Relaxed structures from a DFT study of the Al vacancy at the perfect basal screw dislocation in AlN (P63mc)

They can include metastable forms and reference structures, such as a clean host or a free molecule. Learned potentials proposed many of the starting structures, and made any amorphous part.

The defect in the dipole's cell (Al287N288, charge -3), relaxed in r2SCAN:
575
Lattice="16.2484 -14.9327 1.5532 16.1962 14.9327 -1.5536 0 0 12.4276" pbc="T T T"
N 22.688 7.232 -0.734
Al 10.125 7.753 -0.591
Al 20.921 7.774 -0.488
N 20.917 9.677 -0.458
Al 11.921 10.244 -0.451
N 20.925 4.731 -0.377
Al 11.937 5.273 -0.381
N 11.921 7.166 -0.434
N 17.307 7.191 -0.365
Al 15.518 7.77 -0.358
N 15.517 9.665 -0.363
Al 17.314 10.253 -0.359
N 15.525 4.693 -0.275
Al 17.322 5.293 -0.286
N 17.312 12.151 -0.294
Al 15.517 12.743 -0.271
N 11.923 2.18 -0.155
Al 20.98 2.822 -0.232
N 17.304 2.21 -0.102
Al 15.527 2.794 -0.119
N 15.567 -0.292 0.133
Al 17.363 0.314 0.12
N 25.582 2.116 0.122
Al 29.042 2.792 0.149
N 21.003 -0.266 0.243
Al 11.961 0.276 0.165
N 3.774 2.187 0.179
N 17.366 -2.777 0.309
Al 15.577 -2.188 0.275
Al 22.808 0.538 0.349
N 11.976 -2.796 0.355
Al 20.995 -2.148 0.427
N 10.202 -0.325 0.353
Al 10.18 -2.219 0.5
Al 7.441 2.769 0.52
Al 25.437 5.289 0.538
N 10.183 -5.254 0.594
N 22.76 -2.793 0.647
N 7.438 4.665 0.586
Al 22.766 -4.672 0.65
N 26.379 -5.292 0.94
Al 6.543 -4.731 0.939
N 23.666 5.134 0.934
N 9.212 7.151 0.947
Al 23.645 7.544 0.865
N 6.52 -2.803 0.956
Al 9.223 5.256 0.957
Al 26.382 -2.19 1.063
N 20.005 7.195 1.09
Al 12.825 7.762 1.126
N 12.827 9.651 1.111
Al 20.014 10.247 1.112
N 28.179 -2.806 1.193
Al 4.732 -2.225 1.167
N 26.414 -0.332 1.221
N 9.175 2.169 1.241
N 12.839 4.678 1.2
Al 20.028 5.287 1.18
N 14.618 7.176 1.197
Al 18.219 7.769 1.179
N 18.212 9.67 1.187
Al 14.617 10.254 1.191
Al 6.481 0.298 1.3
N 18.216 4.709 1.273
Al 14.631 5.28 1.264
N 14.62 12.147 1.266
Al 18.217 12.734 1.267
N 4.719 -0.319 1.366
N 31.772 -0.294 1.424
Al 28.145 0.317 1.384
N 19.992 2.218 1.38
Al 12.836 2.783 1.384
Al 18.229 2.806 1.419
Al 1.11 0.298 1.452
N 14.619 2.195 1.451
N 14.657 -12.732 1.651
Al 18.241 -12.142 1.689
N 12.88 -0.306 1.733
N 18.262 -0.287 1.698
Al 14.661 0.295 1.666
Al 20.072 0.332 1.729
N 28.128 2.207 1.686
Al 26.233 2.784 1.736
N 18.263 -10.243 1.833
Al 14.666 -9.652 1.832
N 14.673 -2.786 1.842
Al 4.682 2.791 1.775
N 12.885 -10.238 1.878
Al 20.052 -9.65 1.928
N 14.675 -7.753 1.905
Al 18.264 -7.163 1.934
N 18.267 -5.273 1.93
Al 14.672 -4.683 1.915
Al 12.879 -2.203 1.882
Al 18.278 -2.181 1.854
Al 9.223 0.248 1.899
N 6.435 2.155 1.938
N 20.056 -7.759 2.026
Al 12.872 -7.173 1.969
N 12.881 -5.273 1.988
Al 20.066 -4.679 2.008
N 20.055 -2.798 1.958
N 26.367 4.679 2.044
N 9.318 -7.711 2.114
N 9.239 -2.804 2.093
N 23.723 -0.307 2.057
Al 6.506 5.257 2.129
Al 23.668 -7.181 2.25
N 23.675 -5.29 2.228
Al 9.235 -4.733 2.178
Al 23.677 -2.17 2.21
N 7.458 -5.331 2.455
Al 25.465 -4.686 2.478
Al 7.455 -2.226 2.495
Al 22.724 5.267 2.491
N 22.673 7.209 2.497
Al 10.125 7.753 2.516
N 25.46 -2.806 2.574
N 10.152 4.665 2.558
Al 20.913 7.77 2.635
N 20.916 9.676 2.65
N 3.81 -2.786 2.72
N 7.502 -0.319 2.707
N 20.91 4.708 2.739
Al 11.937 5.272 2.726
N 11.921 7.165 2.673
N 17.31 7.187 2.743
Al 15.52 7.769 2.749
N 15.518 9.664 2.744
Al 11.92 10.247 2.655
Al 17.315 10.253 2.748
Al 29.069 -2.186 2.77
Al 25.41 0.309 2.755
Al 10.15 2.779 2.782
N 15.526 4.691 2.832
Al 17.324 5.288 2.819
N 17.313 12.151 2.813
Al 15.518 12.743 2.834
N 29.085 -0.296 2.92
Al 20.88 2.796 2.931
N 2.021 -0.299 2.978
Al 3.806 0.292 2.969
Al 30.856 0.303 2.993
N 22.478 2.028 2.958
N 11.924 2.179 2.952
N 17.307 2.206 3.003
Al 15.529 2.792 2.985
N 17.342 -12.737 3.217
Al 15.547 -12.141 3.222
N 15.563 -0.295 3.239
Al 17.358 0.307 3.223
Al 29.027 2.795 3.239
N 20.894 -0.362 3.35
Al 11.962 0.276 3.27
N 3.774 2.186 3.285
N 15.571 -10.242 3.371
Al 17.358 -9.651 3.393
N 17.365 -2.783 3.414
Al 15.575 -2.191 3.381
N 25.396 2.19 3.391
N 20.959 -10.243 3.482
Al 11.947 -9.668 3.454
N 11.974 -7.757 3.529
N 17.364 -7.756 3.477
Al 15.568 -7.166 3.461
N 15.575 -5.27 3.469
Al 11.969 -4.695 3.548
Al 17.369 -4.675 3.474
N 11.974 -2.799 3.461
Al 20.949 -2.217 3.53
N 10.203 -0.326 3.457
Al 22.662 0.292 3.455
Al 20.964 -7.169 3.599
N 20.968 -5.277 3.587
Al 10.178 -2.22 3.598
Al 7.442 2.77 3.626
Al 25.425 5.255 3.634
Al 10.169 -7.17 3.671
N 10.181 -5.264 3.722
N 7.439 4.666 3.693
N 22.754 -7.78 3.778
Al 22.764 -4.674 3.757
N 22.747 -2.789 3.753
N 26.379 -5.291 4.048
Al 6.54 -4.728 4.014
N 23.651 4.682 4.047
Al 23.632 7.758 3.971
N 6.52 -2.801 4.058
Al 23.639 2.774 4.058
Al 9.223 5.258 4.064
N 9.211 7.154 4.054
Al 26.379 -2.182 4.16
N 19.997 7.192 4.207
Al 12.825 7.764 4.233
N 12.827 9.654 4.217
Al 20.018 10.245 4.219
N 28.174 -2.799 4.298
Al 4.732 -2.225 4.272
N 26.405 -0.305 4.309
N 9.177 2.168 4.347
N 12.839 4.679 4.307
Al 20.018 5.29 4.287
N 14.618 7.176 4.304
Al 18.214 7.769 4.29
N 18.215 9.669 4.295
Al 14.618 10.253 4.298
Al 6.482 0.3 4.404
N 18.211 4.707 4.385
Al 14.632 5.28 4.37
N 14.621 12.147 4.372
Al 18.219 12.734 4.373
N 4.72 -0.319 4.473
N 31.773 -0.293 4.527
Al 28.157 0.301 4.485
N 19.936 2.2 4.54
Al 12.837 2.784 4.491
Al 18.195 2.805 4.547
Al 1.112 0.298 4.556
N 14.621 2.195 4.559
N 14.645 -12.731 4.755
Al 18.242 -12.142 4.793
N 12.878 -0.306 4.84
N 18.233 -0.297 4.816
Al 14.661 0.294 4.774
Al 20.025 0.316 4.838
N 28.15 2.199 4.794
N 18.263 -10.242 4.939
Al 14.659 -9.653 4.936
Al 4.684 2.793 4.88
Al 26.355 2.803 4.928
N 12.874 -10.239 4.986
Al 20.052 -9.648 5.035
N 14.672 -7.754 5.013
Al 18.262 -7.163 5.041
N 18.264 -5.272 5.04
Al 14.672 -4.683 5.021
N 14.672 -2.786 4.95
Al 12.877 -2.203 4.988
Al 18.263 -2.187 4.967
Al 9.224 0.248 5.003
N 6.436 2.157 5.043
N 20.056 -7.756 5.135
Al 12.871 -7.172 5.071
N 12.882 -5.274 5.094
Al 20.062 -4.682 5.128
N 20.045 -2.799 5.091
N 9.238 -7.756 5.237
N 9.242 -2.784 5.2
N 23.712 -0.311 5.166
N 26.377 4.7 5.158
Al 6.507 5.26 5.236
N 23.674 -5.28 5.338
Al 9.25 -4.692 5.282
Al 23.674 -2.18 5.325
Al 23.668 -7.175 5.358
N 7.459 -5.261 5.567
Al 25.467 -4.681 5.584
Al 7.453 -2.217 5.597
Al 22.731 5.254 5.616
N 22.721 7.172 5.552
Al 10.124 7.757 5.624
N 25.462 -2.795 5.675
N 10.152 4.666 5.664
Al 20.93 7.757 5.733
N 3.812 -2.787 5.83
N 7.502 -0.314 5.812
N 20.922 4.712 5.843
Al 11.936 5.274 5.832
N 11.92 7.168 5.779
N 20.931 9.665 5.754
Al 11.92 10.248 5.763
Al 29.072 -2.189 5.877
Al 25.43 0.304 5.864
N 22.652 2.181 5.912
Al 10.15 2.78 5.889
N 15.524 4.692 5.941
Al 17.322 5.29 5.93
N 17.308 7.187 5.853
Al 15.519 7.769 5.857
N 15.52 9.664 5.851
Al 17.316 10.253 5.855
N 17.315 12.15 5.919
Al 15.521 12.742 5.941
N 29.089 -0.298 6.023
Al 20.913 2.8 6.015
N 2.023 -0.299 6.083
Al 3.807 0.296 6.073
Al 30.863 0.3 6.098
N 11.924 2.181 6.059
N 17.295 2.205 6.127
Al 15.52 2.793 6.1
N 17.343 -12.736 6.321
Al 15.549 -12.139 6.321
Al 17.348 0.309 6.341
Al 29.059 2.799 6.349
N 15.557 -0.295 6.351
Al 11.963 0.279 6.378
N 3.776 2.189 6.389
N 15.571 -10.24 6.473
Al 17.359 -9.649 6.499
N 17.36 -2.78 6.53
Al 15.57 -2.19 6.491
N 20.936 -0.297 6.45
N 25.421 2.207 6.493
N 20.961 -10.242 6.587
Al 11.96 -9.649 6.561
N 17.364 -7.754 6.586
N 11.964 -7.746 6.631
Al 15.569 -7.163 6.567
N 15.575 -5.268 6.577
Al 17.368 -4.673 6.585
N 11.972 -2.799 6.569
Al 20.964 -2.182 6.64
N 10.203 -0.318 6.565
Al 22.705 0.36 6.565
Al 20.966 -7.165 6.709
N 20.971 -5.273 6.699
Al 11.968 -4.696 6.652
Al 10.181 -2.207 6.708
Al 7.441 2.773 6.733
Al 10.157 -7.177 6.775
N 10.174 -5.27 6.818
N 7.439 4.667 6.799
Al 25.451 5.277 6.767
N 22.755 -7.778 6.884
Al 22.765 -4.664 6.871
N 22.751 -2.775 6.868
Al 6.534 -4.685 7.135
Al 23.644 7.753 7.07
N 26.378 -5.285 7.154
N 6.518 -2.779 7.169
N 23.675 4.718 7.165
Al 9.222 5.259 7.171
N 9.211 7.154 7.161
Al 26.381 -2.18 7.27
Al 23.671 2.813 7.282
N 20.009 7.194 7.305
Al 12.824 7.764 7.339
N 12.828 9.653 7.323
Al 20.021 10.242 7.325
N 28.176 -2.797 7.405
Al 4.727 -2.213 7.381
N 26.41 -0.302 7.408
N 12.837 4.681 7.413
Al 20.023 5.293 7.396
N 14.616 7.177 7.41
Al 18.22 7.77 7.394
N 18.218 9.67 7.4
Al 14.619 10.254 7.404
Al 6.481 0.305 7.511
N 9.175 2.172 7.455
N 18.22 4.707 7.49
Al 14.629 5.282 7.478
N 14.625 12.146 7.478
Al 18.218 12.734 7.481
N 4.718 -0.312 7.581
N 31.78 -0.294 7.631
Al 28.168 0.3 7.592
N 19.991 2.218 7.625
Al 12.833 2.786 7.599
Al 18.22 2.804 7.649
Al 1.118 0.298 7.662
N 14.614 2.195 7.668
N 14.66 -12.732 7.859
Al 18.245 -12.14 7.897
N 12.877 -0.306 7.948
N 18.254 -0.284 7.921
Al 14.658 0.295 7.885
N 28.176 2.2 7.889
N 18.265 -10.241 8.043
Al 14.668 -9.647 8.041
Al 20.049 0.334 7.96
Al 4.682 2.794 7.987
Al 26.389 2.808 8.04
N 12.883 -10.234 8.087
Al 20.054 -9.646 8.141
N 14.671 -7.749 8.118
Al 18.266 -7.157 8.147
N 18.271 -5.264 8.147
Al 14.673 -4.68 8.128
N 14.671 -2.784 8.06
Al 12.876 -2.203 8.096
Al 18.271 -2.178 8.076
Al 9.224 0.256 8.112
N 6.434 2.16 8.15
N 20.057 -7.755 8.241
Al 12.871 -7.164 8.176
N 12.881 -5.269 8.198
Al 20.068 -4.664 8.237
N 20.057 -2.773 8.198
N 9.25 -7.745 8.349
N 9.241 -2.782 8.305
N 23.702 -0.259 8.287
N 26.399 4.706 8.267
Al 6.506 5.259 8.342
N 23.675 -5.28 8.444
Al 9.252 -4.69 8.386
Al 23.671 -2.141 8.443
Al 23.668 -7.174 8.466
N 22.724 7.188 8.64
N 7.457 -5.264 8.662
Al 25.464 -4.673 8.691
Al 7.455 -2.205 8.709
Al 22.739 5.274 8.737
Al 10.124 7.757 8.729
N 25.458 -2.785 8.78
N 10.151 4.667 8.771
Al 20.932 7.759 8.843
N 3.813 -2.788 8.934
N 7.503 -0.307 8.92
N 22.699 2.255 8.924
Al 11.936 5.275 8.94
N 11.92 7.168 8.886
N 20.932 9.668 8.861
Al 11.922 10.246 8.87
Al 29.077 -2.189 8.985
Al 25.438 0.31 8.978
Al 10.148 2.782 8.998
N 15.524 4.693 9.045
N 20.927 4.735 8.95
Al 17.321 5.292 9.033
N 17.307 7.189 8.953
Al 15.518 7.771 8.962
N 15.519 9.665 8.957
Al 17.315 10.254 8.962
N 17.313 12.152 9.026
Al 15.518 12.743 9.05
N 29.104 -0.299 9.122
Al 20.936 2.826 9.128
N 2.022 -0.298 9.192
Al 3.804 0.299 9.183
Al 30.873 0.302 9.202
N 11.922 2.182 9.167
N 17.3 2.21 9.221
Al 15.524 2.794 9.201
N 17.353 -12.737 9.425
Al 15.565 -12.137 9.425
Al 29.091 2.807 9.446
N 15.567 -0.291 9.457
Al 11.962 0.279 9.486
Al 17.362 0.316 9.45
N 3.775 2.19 9.498
N 15.579 -10.238 9.577
Al 17.365 -9.645 9.604
N 17.367 -2.773 9.637
Al 15.576 -2.187 9.598
N 20.964 -0.266 9.561
N 25.438 2.209 9.553
N 20.959 -10.242 9.694
Al 11.978 -9.639 9.67
N 17.368 -7.75 9.69
N 11.972 -7.738 9.735
Al 15.573 -7.159 9.672
N 15.578 -5.264 9.682
Al 17.373 -4.666 9.692
N 11.973 -2.796 9.676
N 10.202 -0.318 9.672
Al 20.966 -7.162 9.815
N 20.973 -5.27 9.804
Al 11.972 -4.691 9.76
Al 10.181 -2.207 9.816
Al 20.98 -2.154 9.753
Al 22.725 0.445 9.76
Al 7.44 2.771 9.84
Al 10.167 -7.166 9.887
N 10.177 -5.261 9.92
N 7.438 4.666 9.906
Al 25.461 5.287 9.88
N 22.755 -7.779 9.99
Al 22.767 -4.658 9.976
N 22.756 -2.772 9.975
Al 6.535 -4.684 10.242
Al 23.646 7.77 10.168
N 26.38 -5.285 10.257
N 6.518 -2.778 10.272
N 23.687 4.737 10.266
Al 9.222 5.259 10.277
N 9.212 7.153 10.267
Al 26.389 -2.182 10.376
Al 23.69 2.831 10.422
N 19.996 7.199 10.406
Al 12.825 7.762 10.447
N 12.828 9.651 10.431
Al 20.018 10.247 10.431
N 28.184 -2.802 10.511
Al 4.727 -2.213 10.487
N 26.445 -0.315 10.491
N 12.839 4.68 10.52
Al 20.018 5.298 10.506
N 14.618 7.177 10.517
Al 18.213 7.772 10.498
N 18.214 9.672 10.506
Al 14.617 10.255 10.511
Al 6.481 0.303 10.622
N 9.174 2.17 10.562
N 18.21 4.717 10.594
Al 14.631 5.281 10.584
N 14.621 12.148 10.587
Al 18.217 12.734 10.589
N 4.717 -0.312 10.687
N 31.774 -0.293 10.744
Al 28.185 0.309 10.69
N 19.962 2.242 10.703
Al 12.835 2.785 10.706
Al 18.211 2.816 10.748
Al 1.113 0.298 10.773
N 14.619 2.196 10.773
N 14.683 -12.732 10.958
Al 18.242 -12.14 11.007
N 18.273 -0.277 11.027
Al 14.661 0.296 10.99
N 28.226 2.204 10.964
Al 14.679 -9.644 11.148
N 12.879 -0.305 11.054
Al 20.081 0.366 11.074
Al 4.681 2.792 11.096
Al 26.429 2.793 11.112
N 12.9 -10.227 11.188
N 18.263 -10.242 11.151
Al 20.053 -9.648 11.248
N 14.681 -7.747 11.222
Al 14.675 -4.678 11.235
N 14.673 -2.783 11.164
Al 12.878 -2.202 11.203
Al 18.282 -2.17 11.182
Al 9.223 0.248 11.221
N 20.057 -7.759 11.346
Al 12.881 -7.162 11.283
Al 18.267 -7.157 11.255
N 12.885 -5.266 11.304
N 18.274 -5.263 11.253
Al 20.072 -4.659 11.341
N 20.065 -2.768 11.3
N 6.434 2.158 11.258
N 9.256 -7.733 11.449
N 9.243 -2.779 11.409
N 23.775 -0.301 11.383
N 26.413 4.705 11.36
Al 6.506 5.256 11.449
N 23.678 -5.285 11.547
Al 9.256 -4.685 11.493
Al 23.669 -7.176 11.57
Al 23.69 -2.151 11.553
N 7.466 -5.252 11.76
Al 25.469 -4.68 11.798
Al 7.453 -2.219 11.822
N 22.603 2.106 11.777
Al 22.732 5.303 11.832
N 25.475 -2.8 11.889
N 10.152 4.666 11.878
N 3.812 -2.785 12.038
N 7.5 -0.315 12.03
Al 29.069 -2.187 12.095
Al 25.494 0.321 12.063
Al 10.149 2.78 12.103
N 29.086 -0.296 12.243
N 2.02 -0.299 12.3
Al 3.804 0.294 12.292
Al 30.858 0.303 12.317
N 17.347 -12.737 12.537
Al 15.554 -12.14 12.543
N 15.575 -10.24 12.689
Al 17.362 -9.649 12.713
N 20.959 -10.243 12.802
Al 11.981 -9.643 12.775
N 17.367 -7.754 12.796
N 11.987 -7.739 12.836
Al 15.572 -7.162 12.782
N 15.577 -5.266 12.79
Al 17.371 -4.67 12.797
Al 20.966 -7.17 12.918
N 20.973 -5.283 12.904
Al 11.973 -4.692 12.868
Al 10.183 -7.158 12.987
N 22.756 -7.782 13.096
